{"formula": "tantalum niobium carbide (TaNbC2)", "sg": "R-3m", "case": "+1% [11-20] uniaxial strain", "xc": "PBE", "calculated E_gap [eV]": 0.0}